First-principles data

Compound & Space group & Functional & Energy of mixing from Pd and Au in the Fm-3m structure [meV/atom] \\
\hline
L12 Pd$_3$Au & Pm$\bar{3}$m, cubic & PET-OMAD-S (machine-learned potential) & -50.94 \\
L10 PdAu & P4/mmm & r2SCAN & -96.65 \\